B3PAsSb (space group P3m1), -1.5% biaxial strain in the (0001) plane by DFT (PBEsol) (remark: without LO-TO splitting) → highest zone-center phonon 788 cm-1